amorphous In-Ga oxide (In:Ga = 2:1), O atom (bonded to 3 In and 1 Ga at 1.90 to 2.36 Å), defect-free, quenched sample 3 / r2SCAN with semicore states (remark: such values missed their lab check; a learned potential made the glass) / ¹⁷O quadrupole coupling constant (C_Q) -1.40 MHz
Ga-Zn-O in the amorphous phase (Ga:Zn at. ratio 2:1), O atom (bonded to 2 Ga and 1 Zn; 2.71 Å from the defect) at an O vacancy (charge 0; the missing O was bonded to 3 Ga; nearest metals Ga at 1.3 Å, Ga at 1.8 Å, Ga at 2.9 Å, Zn at 3.4 Å and Ga at 3.5 Å) / r2SCAN (remark: such values missed their lab check; a learned potential made the glass; includes a lasting rearrangement of the glass; the sign means little, as η is near 1) / ¹⁷O quadrupole coupling constant (C_Q) 4.08 MHz / electric-field-gradient (EFG) asymmetry η 0.94
non-crystalline InGaZnO4, O atom (bonded to 1 In and 2 Zn; to 1 In and 3 Zn without the defect; 2.93 Å from the defect) at an O vacancy with one H 2.2 Å away (charge -1; as H on metal; the missing O was bonded to 1 Ga and 2 Zn; the metals nearest to the vacant site are Zn at 1.6 Å, Ga at 1.7 Å, Zn at 1.7 Å, Zn at 2.7 Å and Zn at 3.3 Å) / LAK on r2SCAN geometries (remark: such values missed their lab check; a learned potential made the glass; it may ionize in a larger cell; metals trap two of the electrons, and in HSE06 such forms are almost never as stable as charge +1) / ¹⁷O quadrupole coupling constant (C_Q) 4.95 MHz
amorphous 1:2:1 indium-gallium-zinc oxide, O atom (bonded to 2 In, 1 Ga and 1 Zn; 2.99 Å from the defect) at an O vacancy holding two H (charge 0; as two H on metals; the missing O was bonded to 2 Ga and 1 Zn; nearest metals Zn at 1.7 Å, Ga at 1.9 Å, Ga at 2.1 Å, Ga at 3.1 Å and Zn at 3.3 Å) / LAK on r2SCAN geometries (remark: such values missed their lab check; a learned potential made the glass) / ¹⁷O quadrupole coupling constant (C_Q) 1.30 MHz
amorphous In-Zn oxide (In:Zn = 1:2), O atom (bonded to 2 In and 1 Zn; 3.22 Å from the defect) at an O vacancy holding one H (charge -1; as H on metal; the missing O was bonded to 3 In and 1 Zn; nearest metals In at 2.2 Å, In at 2.2 Å, Zn at 2.3 Å, In at 2.3 Å and In at 3.1 Å) / HSE06 on r2SCAN geometries (remark: such values missed their lab check; a learned potential made the glass; it may ionize in a larger cell; metals trap two of the electrons, and in HSE06 such forms are almost never as stable as charge +1) / ¹⁷O quadrupole coupling constant (C_Q) 4.23 MHz
Ga-Zn-O in the amorphous phase (Ga:Zn at. ratio 5:1), O atom (bonded to 3 Ga at 1.87 to 1.95 Å) (the higher in coupling of 2 such), defect-free, quenched sample 4 / LAK on r2SCAN geometries (remark: such values missed their lab check; a learned potential made the glass) / ¹⁷O quadrupole coupling constant (C_Q) 4.56 MHz
amorphous In-Ga-Zn oxide (In:Ga:Zn = 3:2:1), O atom (bonded to 1 In and 2 Ga; 2.27 Å from the defect) at interstitial H (charge +1; as a hydroxyl; nearest metals Ga at 2.4 Å, Zn at 2.5 Å, Ga at 2.8 Å, Zn at 2.9 Å and Ga at 3.1 Å) / HSE06 on r2SCAN geometries (remark: such values missed their lab check; a learned potential made the glass) / ¹⁷O quadrupole coupling constant (C_Q) 4.65 MHz
amorphous 1:4:1 indium-gallium-zinc oxide, O atom (neighbours Ga at 1.83 Å (which has 4 O), Ga at 1.96 Å (4 O), Zn at 1.98 Å (4 O); 2.56 Å from the defect) at an O vacancy holding one H (charge +1; as H on metal; the missing O was bonded to 2 Ga and 1 Zn; nearest metals Zn at 1.6 Å, Ga at 1.7 Å, Ga at 3.1 Å, Ga at 3.1 Å and Ga at 3.3 Å) / HSE06 on r2SCAN geometries (remark: such values missed their lab check; a learned potential made the glass) / ¹⁷O quadrupole coupling constant (C_Q) 5.40 MHz / electric-field-gradient (EFG) asymmetry η 0.23
In-Zn-O in the amorphous phase (In:Zn at. ratio 5:1), O atom (bonded to 2 In and 2 Zn; to 1 In and 2 Zn without the defect; 2.77 Å from the defect) at interstitial H (charge -1; as H on metal; nearest metals In at 1.9 Å, In at 2.0 Å, Zn at 2.7 Å, In at 2.9 Å and In at 3.5 Å) / r2SCAN (remark: such values missed their lab check; a learned potential made the glass; usually not the lowest form at this charge; includes a lasting rearrangement of the glass) / ¹⁷O quadrupole coupling constant (C_Q) -1.46 MHz / electric-field-gradient (EFG) asymmetry η 0.28
amorphous Ga-Zn oxide (Ga:Zn = 1:1), O atom (bonded to 2 Ga and 1 Zn; 3.18 Å from the defect) at an O vacancy (charge 0; the missing O was bonded to 1 Ga and 3 Zn; nearest metals Zn at 1.4 Å, Zn at 1.8 Å, Zn at 2.1 Å, Ga at 2.2 Å and Ga at 3.5 Å) / HSE06 on r2SCAN geometries (remark: such values missed their lab check; a learned potential made the glass) / ¹⁷O quadrupole coupling constant (C_Q) 5.28 MHz
Ga-Zn-O in the amorphous phase (Ga:Zn at. ratio 1:2), O atom (bonded to 1 Ga and 3 Zn at 1.91 to 2.04 Å), defect-free, quenched sample 5 / LAK on r2SCAN geometries (remark: such values missed their lab check; a learned potential made the glass) / ¹⁷O quadrupole coupling constant (C_Q) -1.75 MHz
amorphous In-Ga-Zn oxide (In:Ga:Zn = 5:1:6), O atom (bonded to 1 In, 1 Ga and 1 Zn at 1.85 to 2.12 Å), defect-free, quenched sample 5 / LAK on r2SCAN geometries (remark: such values missed their lab check; a learned potential made the glass; the sign means little, as η is near 1) / ¹⁷O quadrupole coupling constant (C_Q) -4.42 MHz